Calculated properties

formula	space group	system	functional	result
MgPtCuIn	F-43m	Ni substituting for Cu, 1 in 8	PBEsol+DMFT	largest screened d-shell local moment in the paramagnetic phase 0.126 μB; maximum equal-time d-shell moment 0.920 μB
tetragonal Au2RhSc	I-4m2, tetragonal	-	PBEsol+DMFT	largest screened d-shell local moment in the paramagnetic phase 0.061 μB; maximum equal-time d-shell moment 1.153 μB; mass enhancement factor 1.075